Computed values

Task: estimate the r2SCAN+U+rVV10 result for Ni(CO3)(O2) (P1, no. 1).
Answer: shear elastic modulus 21.2 GPa, elastic modulus (E) 53.4 GPa, transverse contraction ratio 0.26, calculated density 3.18 g/cm^3, bulk modulus 26.5 GPa and A^U 5.1

Task: estimate the r2SCAN result for Sr2Pd4GaSn3 (P-4m2, no. 115).
Answer: shear elastic modulus 16.2 GPa, elastic modulus (E) 45.6 GPa and A^U 0.98

Q: What does r2SCAN give for LaRhSn5 (P4/mmm, no. 123)?
A: The shear elastic modulus is 22.9 GPa, the elastic modulus (E) is 62.1 GPa and the A^U is 1.4.

Task: estimate the r2SCAN result for CaNiN (P42/mmc, no. 131).
Answer: shear elastic modulus 58.6 GPa, elastic modulus (E) 150 GPa, transverse contraction ratio 0.28, calculated density 4.26 g/cm^3, bulk modulus 109 GPa and A^U 1.4

Task: estimate the r2SCAN result for NbNiB3 (Cmcm, no. 63).
Answer: shear elastic modulus 132 GPa, elastic modulus (E) 341 GPa and A^U 0.93

Q: What does r2SCAN give for Mg4Au5In (P4/mmm, no. 123)?
A: The shear elastic modulus is 16.3 GPa, the elastic modulus (E) is 46.2 GPa and the A^U is 1.6.

Task: estimate the r2SCAN result for SrRhPdSb2 (P4/nmm, no. 129).
Answer: shear elastic modulus 27.2 GPa, elastic modulus (E) 74.2 GPa and A^U 0.06

Q: What does r2SCAN give for Co3Mn3S8 (R-3m, no. 166)?
A: The shear elastic modulus is 32.1 GPa and the A^U is 1.4.

Q: What does r2SCAN give for CaCu2Ga2 (P4/nmm, no. 129)?
A: The shear elastic modulus is 23.5 GPa, the elastic modulus (E) is 64.2 GPa and the A^U is 2.3.

Task: estimate the r2SCAN result for BaAuZnGe2 (I-4m2).
Answer: shear elastic modulus 23.5 GPa, elastic modulus (E) 63.0 GPa and A^U 0.76

Q: What does r2SCAN give for V14MoIr (P4/mmm, no. 123)?
A: The shear elastic modulus is 54.1 GPa, the elastic modulus (E) is 149 GPa and the A^U is 0.83.

Q: What does r2SCAN give for Mg3AgIn12 (P4/mmm, no. 123)?
A: The shear elastic modulus is 5.5 GPa, the elastic modulus (E) is 16.0 GPa and the A^U is 1.1.

Task: estimate the r2SCAN result for LaCu2Ga2 (I4/mmm, no. 139).
Answer: shear elastic modulus 30.9 GPa, elastic modulus (E) 83.4 GPa, transverse contraction ratio 0.35 and A^U 1.0

Q: What does r2SCAN give for Zr3AuC2 (P63/mmc, no. 194)?
A: The shear elastic modulus is 81.0 GPa and the A^U is 0.37.

Q: What does r2SCAN+U give for MnSbO4 (I41md, no. 109)?
A: The shear elastic modulus is 83.7 GPa, the elastic modulus (E) is 221 GPa, the transverse contraction ratio is 0.32, the bulk modulus is 201 GPa and the A^U is 1.7.